[HISS+SOC] Sb2AsS2 (C2/m), sheet, thickness of 2 layers (remark: doubtful: this k-mesh is coarse for a metal): electron affinity = 3.48 eV